DFT results

r²SCAN + Landauer transport gives O at the Σ9 (114)[1-10] symmetric tilt boundary in face-centred cubic Ir (taking the place of iridium atoms, 3.19 solute atoms per square nanometre) (remark: this method missed its lab check on pure metals' clean boundaries; a lower structure may exist; may not be converged) a solute-induced increase in specific grain boundary resistance of 0.167 fΩ m², an ASR (area-specific resistance) of 0.717 fΩ m², a mean electron reflectivity of 59.5 % and a Landauer conductance per unit area of 0.8300 ×10¹⁵ S/m².
r²SCAN + Landauer transport predicts that Ta-decorated Σ11 (332)[1-10] STGB of FCC Cu (taking the place of copper atoms, 3.34 solute atoms per square nanometre) (remark: this method missed its lab check on pure metals' clean boundaries; may not be converged) has a solute-induced increase in specific grain boundary resistance of 0.295 fΩ m², an ASR (area-specific resistance) of 0.478 fΩ m², a mean electron reflectivity of 34.9 % and a Landauer conductance per unit area of 0.7307 ×10¹⁵ S/m².
r²SCAN + Landauer transport predicts that Sn at the Σ9 (221)[1-10] symmetric tilt boundary in face-centred cubic Rh (taking the place of rhodium atoms, 4.62 solute atoms per square nanometre) (remark: this method missed its lab check on pure metals' clean boundaries; may not be converged) has a solute-induced increase in specific grain boundary resistance of 0.227 fΩ m², an ASR (area-specific resistance) of 0.631 fΩ m², a mean electron reflectivity of 58.8 % and a Landauer conductance per unit area of 0.9317 ×10¹⁵ S/m².